crystal  symmetry  method  result
monoclinic TaTl₂RbO₄  Cm  HSE06  density 6.618 g/cm³; mean distance to the nearest neighbour 2.124 Å; lattice constant a 10.75 Å; lattice constant b 6.537 Å; lattice constant c 6.163 Å; β of the conventional cell 121.1 °
rhombohedral Ge₃C  R3m  PBEsol  density 5.591 g/cm³; mean distance to the nearest neighbour 2.118 Å; lattice constant a 3.604 Å; lattice constant c 18.21 Å; mean distance from the C site to its 4 nearest neighbours 2.117 Å